amorphous InGaZnO4 (cooled at 3 K/ps), Ga atom (neighbours O at 1.83, 1.90, 1.95 and 2.05 Å; H at 1.70 Å; nearest metal Zn at 2.90 Å; 1.7 Å from the defect) at interstitial H (charge -1; as H on metal; nearest metals Ga at 1.7 Å, Zn at 1.9 Å, Ga at 2.4 Å, Ga at 2.6 Å and Ga at 3.2 Å) by r2SCAN (remark: not checked against measurements; a learned potential made the glass; usually not the lowest form at this charge; without the cell's charged background, about 0.2 eV higher per unit of positive charge; with the core hole its sign may differ) -> initial-state Ga 1s core-level binding energy shift relative to the Ga average in the defect-free film -0.04 eV, Ga 1s binding energy shift in the initial-state approximation, relative to the same atom without the defect -0.29 eV